[r2SCAN] S substituting for Al at the RuAl(110)/Ti-terminated TiN(111) coincidence interface, 1 solute per 1.64 nm², 13:21 surface unit cell match, twist angle 11.3°, TiN strain 1.7% and -1.2% (remark: not checked against measurements; an idealized interface, with no sites tried inside the TiN; the conductor would break within itself first): segregation energy at the TiN fracture surface relative to substitutional solute in bulk RuAl (negative if favourable) = -2.05 eV
[r2SCAN] P occupying Ru sites at the coincidence-lattice interface of RuAl(110) against Si-terminated SiC(111) of the 3C polytype, 1 solute per 1.64 nm², 13:20 surface unit cell match, twist angle 16.1°, SiC strain 0.8% and -1.3% (remark: not checked against measurements; an idealized interface, with no sites tried inside the SiC; the host has moments that may be an artifact; includes a transfer of charge that parted faces wouldn't have): segregation energy at the SiC fracture surface relative to substitutional solute in bulk RuAl (negative if favourable) = -2.54 eV
[r2SCAN] Co substituting for Ru at the metastable form of the coincidence interface of RuAl(110) with O-terminated α-quartz SiO2(0001), one solute atom per 1.26 nm², matched at 10:6 surface cells, rotated by 0°, SiO2 strained by 1.1% and -1% (remark: not checked against measurements; an idealized interface, with no sites tried inside the SiO2; the partner has distorted; the clean interface may be only metastable; the host has moments that may be an artifact; the interface was relaxed in a higher electronic state; the conductor would break within itself first; the fracture surfaces are metastable; the bare oxygen-rich face may have a lower form): E_seg^FS, substitutional solute from bulk RuAl to the RuAl fracture surface (negative = bound) = -0.85 eV